DFT results

According to HSE06 on r2SCAN geometries, an O atom (bonded to 1 In and 2 Ga; 3.84 Å from the defect) at interstitial H (charge +1; as a hydroxyl; nearest metals In at 2.5 Å, Ga at 2.5 Å, In at 2.6 Å, Ga at 3.0 Å and Ga at 3.0 Å) in amorphous multicomponent oxide with In, Ga and Zn cations in a mole ratio of 1:2:1 (remark: such values missed their lab check; a learned potential made the glass; includes a lasting rearrangement of the glass) has a nuclear quadrupole coupling constant C_Q of ¹⁷O of 4.89 MHz.
According to HSE06 on r2SCAN geometries, an O atom (bonded to 2 In and 1 Ga at 1.82 to 2.13 Å) in amorphous In-Ga-Zn oxide (In:Ga:Zn = 2:1:1) (defect-free, quenched sample 3) (remark: such values missed their lab check; a learned potential made the glass) has a nuclear quadrupole coupling constant C_Q of ¹⁷O of 6.40 MHz.